Computed values

## short-circuited metal-insulator-metal stack (metal: Mo(110), insulator: wurtzite Al0.67Sc0.33N(0001)), 8 cation planes thick, ordered alloy with zigzag chains of the rarer cation, bcc Mo strained to fit the film, single domain, with 1/3 O added for each outermost cation at its top interface
TASK on r2SCAN+rVV10 geometries results
remark: not checked against measurements; an interface reacted; such voltages were far off in lab checks, mostly with the wrong sign
built-in voltage (top electron barrier minus bottom, at zero displacement field): 0.16 V